First-principles data

Al(001)/Ge(001) interface with C on the Ge site, impurity sheet density 1.55×10¹⁴ cm⁻² / DFT (r2SCAN) (remark: another sort of site lies lower; the Fermi level reaches a band edge; an idealized interface; this method failed its lab check) / ΔSBH for electrons (doped − undoped) 0.15 eV
Mo_Co at the CoSi2(001)/Si0.5Ge0.5(001) interface, impurity sheet density 1.62×10¹⁴ cm⁻² / hybrid DFT (HSE06) (remark: a lone dopant may differ; an idealized interface; the same calculation in r2SCAN failed its lab check) / ΔSBH for electrons (doped − undoped) 0.12 eV
Si→Se substitution at the WSi2(110)/Si(111) junction interface, impurity sheet density 1.95×10¹⁴ cm⁻² / hybrid DFT (HSE06) (remark: a lone dopant may differ; an idealized interface; the same calculation in r2SCAN failed its lab check) / ΔSBH for electrons (doped − undoped) -0.06 eV
Ge→Sb substitution at the NiGe(001)/Ge(001) junction interface, impurity sheet density 1.03×10¹⁴ cm⁻² / DFT (r2SCAN) (remark: the Fermi level reaches a band edge; an idealized interface; this method failed its lab check) / ΔSBH for electrons (doped − undoped) -0.01 eV